First-principles data

## orthorhombic perovskite ScAlO3, lithium substitutional on scandium, 1/8 substitution
HSE06 results
theoretical width of the largest electronic gap close to EF: 4.718 eV
theoretical E_gap (HOMO-LUMO): 1.509 eV
total magnetic moment per cell: 2 μB
largest atomic spin magnetic moment: 0.686 μB